{"formula": "(110)-oriented sphalerite-type zinc telluride surface", "case": "8.5 Å thick layer", "xc": "LDA", "average nearest-neighbour interatomic distance [angstrom]": 2.547, "geometric slab thickness excluding atomic radii [angstrom]": 6.771, "shortest interatomic distance d_min [angstrom]": 2.538}
{"formula": "lead(II) chloride", "case": "freestanding sheet", "xc": "HSE06", "electron affinity (EA) [eV]": 3.92}